Simulation summary

Task: estimate the HSE06 result for tetragonal Al2HgPo4 (I-4).
Answer: theoretical smallest direct gap 0.867 eV

Task: estimate the PBEsol result for tetragonal ordered Ta0.5Nb0.5Zn3 (P4/mmm).
Answer: theoretical band gap 0.00 eV

Q: What does PBEsol+SOC give for orthorhombic Fe3Ni (Cmmm)?
A: The density of states within about 0.2 eV of the Fermi level is 1.029 states/eV per atom, the largest spin moment on one atom is 2.506 μB and the largest orbital moment on one atom, in size is 0.053 μB.

Q: What does EAM (force field) give for Fe4Pt3Ni (Pmmm)?
A: The bulk modulus is 184 GPa.